DFT results

the learned potential PET-OMATPES, at its own relaxed structure and not DFT's run on LiBaFeSe3 in C2/m, no. 12 finished: MLIP-relaxed volume = 26.07 Å^3/atom, MLFF-predicted E_form after MLFF relaxation = -1.295 eV per atom, MLIP energy above competing phases (MLIP-relaxed structures) = -6 meV atom⁻¹
the learned potential PET-OMATPES, at its own relaxed structure and not DFT's run on Ni8Ru6Be15 in Fm-3m, no. 225 finished: MLIP-relaxed volume = 9.38 Å^3/atom, MLFF-predicted E_form after MLFF relaxation = -0.328 eV per atom, MLIP energy above competing phases (MLIP-relaxed structures) = 102 meV atom⁻¹
the learned potential PET-OMATPES, at its own relaxed structure and not DFT's run on BaFe6N2 in Fd-3m, no. 227 finished: MLIP-relaxed volume = 15.69 Å^3/atom, MLFF-predicted E_form after MLFF relaxation = 0.097 eV per atom, MLIP energy above competing phases (MLIP-relaxed structures) = 341 meV atom⁻¹
the learned potential PET-MAD, at its own relaxed structure and not DFT's run on LiRhIrAs in P4/nmm, no. 129 finished: MLIP-relaxed volume = 12.72 Å^3/atom, MLFF-predicted E_form after MLFF relaxation = -0.420 eV per atom, MLIP energy above competing phases (MLIP-relaxed structures) = 108 meV atom⁻¹